{"formula": "Cr4 La11 N20 Th1", "sg": "P4", "case": "anion: N", "xc": "r2SCAN meta-GGA", "hydrolysis energy (forming NH₃) [eV per H₂O]": -2.23}